Calculated properties

compound  symmetry  functional  mass per unit volume [g/cm³]  average nearest-neighbor distance [Å]  lattice parameter a [Å]  unit cell dimension c [Å]  average distance from the Ti site to its 16 nearest neighbors [Å]  expt.
Ti₂Co₃Ge  P6₃/mmc  GGA-PBEsol  7.762  2.433  4.798  7.406  2.788  a = 4.867, c = 7.59 Å (MgZn2 type, x-ray diffraction)